Calculated properties

When K₂CsP (P6₃mc) is calculated with HSE06 hybrid DFT, the hole Fermi surface complexity factor (HSE06) is 2.8, the minimum effective mass of holes over all directions at the HSE06 level is 2.10 m0, the largest principal hole effective mass (HSE06) is 2.39 m0, the minimum vertical separation between the two highest valence bands near the VBM (HSE06) is 0.01 eV, the assured valence-band Fermi surface complexity factor Nv*K* from HSE06 is 2.3 and the assured hole density-of-states effective mass (HSE06) is 4.16 m0.
We ran HSE06 hybrid DFT on Si₁₆BC₁₄N (P4̄2m) and found that its hole Fermi surface complexity factor (HSE06) is 6.2, its minimum effective mass of holes over all directions at the HSE06 level is 0.79 m0, its largest principal hole effective mass (HSE06) is 0.93 m0, its minimum vertical separation between the two highest valence bands near the VBM (HSE06) is 0.01 eV, its assured valence-band Fermi surface complexity factor Nv*K* from HSE06 is 6.2 and its assured hole density-of-states effective mass (HSE06) is 2.80 m0.
We ran HSE06 hybrid DFT on 3C-SiC and found that its hole Fermi surface complexity factor (HSE06) is 8.5, its minimum effective mass of holes over all directions at the HSE06 level is 0.68 m0, its largest principal hole effective mass (HSE06) is 0.68 m0, its minimum vertical separation between the two highest valence bands near the VBM (HSE06) is 0.00 eV, its assured valence-band Fermi surface complexity factor Nv*K* from HSE06 is 8.5 and its assured hole density-of-states effective mass (HSE06) is 2.83 m0.
When PdSi₆₄ (P4̄3m) is calculated with HSE06 hybrid DFT, the hole Fermi surface complexity factor (HSE06) is 6.3, the minimum effective mass of holes over all directions at the HSE06 level is 0.39 m0, the largest principal hole effective mass (HSE06) is 0.39 m0, the minimum vertical separation between the two highest valence bands near the VBM (HSE06) is 0.00 eV, the assured valence-band Fermi surface complexity factor Nv*K* from HSE06 is 3.9 and the assured hole density-of-states effective mass (HSE06) is 1.11 m0.
When MoYB₄ (Pbam) is calculated with HSE06 hybrid DFT, the hole Fermi surface complexity factor (HSE06) is 4.7, the minimum effective mass of holes over all directions at the HSE06 level is 0.25 m0, the largest principal hole effective mass (HSE06) is 2.37 m0, the minimum vertical separation between the two highest valence bands near the VBM (HSE06) is 0.00 eV, the assured valence-band Fermi surface complexity factor Nv*K* from HSE06 is 4.7 and the assured hole density-of-states effective mass (HSE06) is 1.47 m0.
When InYO₂ (R3m) is calculated with HSE06 hybrid DFT, the hole Fermi surface complexity factor (HSE06) is 9.5, the minimum effective mass of holes over all directions at the HSE06 level is 0.48 m0, the minimum vertical separation between the two highest valence bands near the VBM (HSE06) is 2.54 eV, the assured valence-band Fermi surface complexity factor Nv*K* from HSE06 is 9.5 and the assured hole density-of-states effective mass (HSE06) is 3.19 m0.
We ran HSE06 hybrid DFT on Cd₃Te₂S (Cmc2₁) and found that its hole Fermi surface complexity factor (HSE06) is 1.1, its minimum effective mass of holes over all directions at the HSE06 level is 0.80 m0, its largest principal hole effective mass (HSE06) is 1.18 m0, its minimum vertical separation between the two highest valence bands near the VBM (HSE06) is 0.02 eV, its assured valence-band Fermi surface complexity factor Nv*K* from HSE06 is 1.1 and its assured hole density-of-states effective mass (HSE06) is 1.01 m0.
When AgCs (Fm3̄m) is calculated with HSE06 hybrid DFT, the hole Fermi surface complexity factor (HSE06) is 8.4, the minimum effective mass of holes over all directions at the HSE06 level is 0.42 m0, the largest principal hole effective mass (HSE06) is 0.42 m0, the assured valence-band Fermi surface complexity factor Nv*K* from HSE06 is 8.4 and the assured hole density-of-states effective mass (HSE06) is 1.75 m0.
We ran HSE06 hybrid DFT on Sr4As2O (I4/mmm) and found that its hole Fermi surface complexity factor (HSE06) is 2.1, its minimum effective mass of holes over all directions at the HSE06 level is 0.66 m0, its largest principal hole effective mass (HSE06) is 1.47 m0, its minimum vertical separation between the two highest valence bands near the VBM (HSE06) is 0.00 eV, its assured valence-band Fermi surface complexity factor Nv*K* from HSE06 is 2.1 and its assured hole density-of-states effective mass (HSE06) is 1.31 m0.
When GaSiAsSe (R3m) is calculated with HSE06 hybrid DFT, the hole Fermi surface complexity factor (HSE06) is 2.2, the minimum effective mass of holes over all directions at the HSE06 level is 0.14 m0, the largest principal hole effective mass (HSE06) is 1.22 m0, the minimum vertical separation between the two highest valence bands near the VBM (HSE06) is 0.93 eV, the assured valence-band Fermi surface complexity factor Nv*K* from HSE06 is 2.2 and the assured hole density-of-states effective mass (HSE06) is 0.58 m0.
When Ca₄LiNaSb₂O₂ (P2/m) is calculated with HSE06 hybrid DFT, the hole Fermi surface complexity factor (HSE06) is 1.5, the minimum effective mass of holes over all directions at the HSE06 level is 0.15 m0, the largest principal hole effective mass (HSE06) is 0.99 m0, the minimum vertical separation between the two highest valence bands near the VBM (HSE06) is 0.11 eV, the assured valence-band Fermi surface complexity factor Nv*K* from HSE06 is 1.5 and the assured hole density-of-states effective mass (HSE06) is 0.43 m0.
We ran HSE06 hybrid DFT on AgGaOS (P21/c) and found that its hole Fermi surface complexity factor (HSE06) is 7.8, its minimum effective mass of holes over all directions at the HSE06 level is 0.97 m0, its largest principal hole effective mass (HSE06) is 7.57 m0, its minimum vertical separation between the two highest valence bands near the VBM (HSE06) is 0.02 eV, its assured valence-band Fermi surface complexity factor Nv*K* from HSE06 is 7.8 and its assured hole density-of-states effective mass (HSE06) is 5.08 m0.
When Sr5Sb2O2 (Ima2) is calculated with HSE06 hybrid DFT, the hole Fermi surface complexity factor (HSE06) is 1.6, the minimum effective mass of holes over all directions at the HSE06 level is 0.25 m0, the largest principal hole effective mass (HSE06) is 3.42 m0, the minimum vertical separation between the two highest valence bands near the VBM (HSE06) is 0.13 eV, the assured valence-band Fermi surface complexity factor Nv*K* from HSE06 is 1.6 and the assured hole density-of-states effective mass (HSE06) is 0.51 m0.
When Hf(SO4)2 (P-3m1) is calculated with HSE06 hybrid DFT, the hole Fermi surface complexity factor (HSE06) is 2.7, the minimum effective mass of holes over all directions at the HSE06 level is 7.27 m0, the largest principal hole effective mass (HSE06) is 11.83 m0, the minimum vertical separation between the two highest valence bands near the VBM (HSE06) is 0.01 eV, the assured valence-band Fermi surface complexity factor Nv*K* from HSE06 is 2.7 and the assured hole density-of-states effective mass (HSE06) is 10.53 m0.
When ReAlSi (I4mm) is calculated with HSE06 hybrid DFT, the hole Fermi surface complexity factor (HSE06) is 2.2, the minimum effective mass of holes over all directions at the HSE06 level is 0.23 m0, the largest principal hole effective mass (HSE06) is 5.97 m0, the minimum vertical separation between the two highest valence bands near the VBM (HSE06) is 1.15 eV, the assured valence-band Fermi surface complexity factor Nv*K* from HSE06 is 2.2 and the assured hole density-of-states effective mass (HSE06) is 0.58 m0.
We ran HSE06 hybrid DFT on MgIn2P4 (I-42d) and found that its hole Fermi surface complexity factor (HSE06) is 5.4, its minimum effective mass of holes over all directions at the HSE06 level is 0.58 m0, its largest principal hole effective mass (HSE06) is 2.08 m0, its minimum vertical separation between the two highest valence bands near the VBM (HSE06) is 0.01 eV, its assured valence-band Fermi surface complexity factor Nv*K* from HSE06 is 5.4 and its assured hole density-of-states effective mass (HSE06) is 3.42 m0.